Calculated properties

At the r2SCAN+rVV10 level, HfCl4 adsorbed on a full inhibitor layer of butanoic acid (bound by nPrCOOH + OH* → C4H7O2* + H2O; 3.4 per nm²) on a-SiO2 (4.1 OH/nm²) (in-plane cell area 1.45 nm²) (remark: not checked against measurements; one patch of a glass that a learned potential made; the slab has a lower form) shows a molecular adsorption energy (negative if bound) of -1.65 eV.
According to HSE06-D3(BJ)//r2SCAN+rVV10, MoO2Cl2 adsorbed on a full inhibitor layer of hexamethyldisilazane (bound by SiMe3(NHSiMe3) + H* → SiC3H9* + SiC3H11N; 2.7 per nm²) on a-Al2O3 (7.2 OH/nm²) (in-plane cell area 1.11 nm²) (remark: not checked against measurements; one patch of a glass that a learned potential made; the slab has a lower form) has a molecular adsorption energy (negative if bound) of -0.69 eV.
According to rev-vdW-DF2//r2SCAN+rVV10, methoxo(methyl)bis(methylcyclopentadienyl)hafnium adsorbed on a full inhibitor layer of acetylacetone (enol) (bound by Hacac → C5H7O2* + ½ H2; 2.7 per nm²), less one molecule per cell, on bare Cu(111) (1.48 nm² cell) (remark: not checked against measurements) has a molecular adsorption energy (negative if bound) of -0.97 eV.
At the optB88-vdW//r2SCAN+rVV10 level, tetrakis(dimethylamido)zirconium adsorbed on a full inhibitor layer of acetylacetone (enol) (bound by Hacac → C5H7O2* + ½ H2; 2.7 per nm²), less one molecule per cell, on clean tungsten (110) surface (in-plane cell area 1.48 nm²) (remark: not checked against measurements) shows a molecular adsorption energy (negative if bound) of -0.82 eV.
According to optB88-vdW//r2SCAN+rVV10, RuO4 adsorbed on a full inhibitor layer of HCOOH (bound by HCOOH → CHO2* + ½ H2; 5.6 per nm²) on clean TiN(100) (in-plane cell area 1.78 nm²) (remark: not checked against measurements; its electronic state is in doubt; the adsorbed precursor is ionized, so this holds only at about one per cell) has a molecular adsorption energy (negative if bound) of -0.89 eV.
At the rev-vdW-DF2//r2SCAN+rVV10 level, H2 adsorbed on a full inhibitor layer of 1,2,4-triazole (bound by triazole + NH2* → C2H2N3* + NH3; 3.4 per nm²) on amorphous Si3N4 with 4.3×10¹⁴ cm⁻² NH2 and 4.3×10¹⁴ cm⁻² NH (in-plane cell area 1.16 nm²) (remark: r2SCAN+rVV10 missed its lab check on layers' densities and losses; one patch of a glass that a learned potential made; the slab has a lower form) shows a molecular adsorption energy (negative if bound) of -0.10 eV.
According to rev-vdW-DF2//r2SCAN+rVV10, tricarbonyl(trimethylenemethane)ruthenium adsorbed on a full inhibitor layer of acetylacetone (enol) (bound by Hacac + OH* → C5H7O2* + H2O; 3.3 per nm²) on a-HfO2 (6.7 OH/nm²) (in-plane cell area 1.19 nm²) (remark: not checked against measurements; one patch of a glass that a learned potential made) has a molecular adsorption energy (negative if bound) of -0.47 eV.
At the optB88-vdW//r2SCAN+rVV10 level, H2O adsorbed on a full inhibitor layer of trimethoxy(propyl)silane (bound by Si(nPr)(OMe)3 + H* → SiC5H13O2* + CH4O; 2.0 per nm²) on a-TiO2 (4.1 OH/nm²) (in-plane cell area 1.46 nm²) (remark: r2SCAN+rVV10 missed its lab check on layers' densities and losses; one patch of a glass that a learned potential made; the reference surface relaxed to a lower form) shows a molecular adsorption energy (negative if bound) of -0.84 eV.
According to r2SCAN+rVV10, tricarbonyl(1,3-cyclohexadiene)ruthenium adsorbed on a full inhibitor layer of butanal (bound by butanal → C4H7O* + ½ H2; 3.8 per nm²) on clean ruthenium (0001) surface (in-plane cell area 1.57 nm²) (remark: not checked against measurements) has a molecular adsorption energy (negative if bound) of -0.76 eV.
At the optB88-vdW//r2SCAN+rVV10 level, CF3C2H4SH adsorbed on clean molybdenum (110) surface (in-plane cell area 1.12 nm²) (remark: not checked against measurements) shows a molecular adsorption energy (negative if bound) of -1.69 eV.